DFT results

Calculations on FrKMnCl4 (P21/m) with r2SCAN+U+rVV10 yield a volume of 31.0 Å³/atom.
Calculations on SrCa3Al8 (R3m) with r²SCAN yield a permittivity at 633 nm (ε1) of -6.3 and a permittivity at 633 nm (ε2) of 14.
Calculations on tetragonal SrZn2InGe (I4mm) with r²SCAN yield a states at the Fermi level per eV per atom of its element (Sr 4d) of 0.27, a states at the Fermi level per eV per atom of its element (Zn 3d) of 0.008, a states at the Fermi level per eV per atom of its element (In 5s) of 0.024, a states at the Fermi level per eV per atom of its element (In 5p) of 0.36, a states at the Fermi level per eV per atom of its element (Ge 4s) of 0.020 and a states at the Fermi level per eV per atom of its element (Ge 4p) of 0.18.
Calculations on tetragonal Ti4WGa3 (I4/mmm) with r²SCAN yield a volume of 15.6 Å³/atom.
Calculations on orthorhombic PbInBr2Cl (Cmcm) with r2SCAN+rVV10 yield a field gradient Vzz (Br) of -11.3 ×10²¹ V/m², a field gradient's asymmetry (Br) of 0.13, a quadrupole coupling size (Br) of 84.0 MHz, a highest NQR line (Br) of 42.1 MHz, a field gradient Vzz (Cl) of 4.44 ×10²¹ V/m² and a field gradient's asymmetry (Cl) of 0.62.
Calculations on monoclinic MnCrVSe4 (Cm) with r²SCAN yield a log moment slope with log volume of 0.30 and a hydrostatic bulk modulus of 70.0 GPa.
Calculations on tetragonal Ba2SrPd2 (P4/mbm) with r²SCAN yield a quadrupole coupling size (Sr) of 23.7 MHz, a highest NQR line (Sr) of 3.96 MHz, a field gradient Vzz (Pd) of -7.06 ×10²¹ V/m², a field gradient's asymmetry (Pd) of 0.05, a quadrupole coupling size (Pd) of 113 MHz and a highest NQR line (Pd) of 33.8 MHz.
Calculations on Tb4Co3Ga16 (P4/mmm) with r²SCAN yield a wavelength (dip in reflectance) of 580 nm and a reflectance (dip in reflectance) of 57 %.
Calculations on orthorhombic SrAgAl3 (Cmcm) with r²SCAN yield an interband ε2 (3 eV) of 16 and an interband ε2 (5 eV) of 4.0.
Calculations on rhombohedral ordered ScTe0.5Se0.5 (R-3m) with r²SCAN yield a permittivity at 633 nm (ε1) of -3.0 and a permittivity at 633 nm (ε2) of 7.0.
With r2SCAN+rVV10, we obtain for orthorhombic Ba8Bi3Sb2 (Cmmm) a field gradient Vzz (Sb) of -4.85 ×10²¹ V/m², a field gradient's asymmetry (Sb) of 0.32, a quadrupole coupling size (Sb) of 63.7 MHz and a highest NQR line (Sb) of 18.7 MHz.
With r²SCAN, we obtain for W5Ge3 (I4/mcm) an absorption of a small sphere in water (400 to 700 nm) of 11 μm²/μm³ and an absorption of a small sphere in water (700 to 1350 nm) of 3.9 μm²/μm³.
With r2SCAN+U, we obtain for tetragonal CsFeF4 (P4/nmm) a net moment of 0.00 μB/atom.
With r²SCAN, we obtain for cubic ScPdPtAl (F-43m) an absorption of a small sphere in water (400 to 700 nm) of 29 μm²/μm³ and an absorption of a small sphere in water (700 to 1350 nm) of 4.4 μm²/μm³.
Calculations on La4RuSe2S (P2/m) with r2SCAN+rVV10 yield an elastic constant (C11) of 124 GPa, an elastic constant (C12) of 42.4 GPa, an elastic constant (C13) of 53.1 GPa, an elastic constant (C22) of 104 GPa, an elastic constant (C23) of 47.6 GPa and an elastic constant (C33) of 111 GPa.
Calculations on monoclinic GdV(PO4)2 (C2) with r2SCAN+U shifted to the HSE06 gap yield a refractive index at long wavelengths of 1.77, an electronic permittivity of 3.12, a refractive index at 589 nm of 1.79, a birefringence at long wavelengths of 0.082, a birefringence at 589 nm of 0.093 and a Abbe number of 49.